Simulation summary

r2SCAN+D3(BJ)-ATM predicts that the point defect Ga(Au) (site 4 of 5) in AgAu12Pt3 (P4/mmm) (1-in-24 replacement) has a density of states within about 0.4 eV of the Fermi level of 0.276 states/eV per atom.
DFT (PBEsol) predicts that the neutral point defect Sn(Ti) in C2Sn2TiZr3 (P3m1) (32-atom supercell, elemental reference states) has a formation energy of 4.0 eV.
DFT (PBEsol) gives KNa2Se4V (I-42m) (remark: without LO-TO splitting) a highest zone-center phonon of 362 cm-1.
HSE12s gives an AlCu5Zn2(100) slab (I4/mmm) (5.6 Å thick) a work function of 4.3 eV.
r2SCAN meta-GGA gives Au substituting for Mo in ZnMoO4 (P2/c) (1 in 4) a net spin moment of the cell of 1 μB and a largest spin moment on one atom of 0.341 μB.
r2SCAN+D3(BJ) predicts that a nanosheet of Br2SeSr2 has an ionization potential of 7.0 eV.
r2SCAN+D3(BJ) predicts that the point defect Nb(V) in Al4O7V (Cmcm) (1-in-4 replacement) (remark: doubtful: it includes the strain energy of another functional's geometry) has a substitution energy of 2.0 eV.
DFT (PBEsol) predicts that the point defect Ga(Pt) in Pd3PtSr2 (R-3m) (1-in-4 replacement) has a substitution energy of -0.1 eV.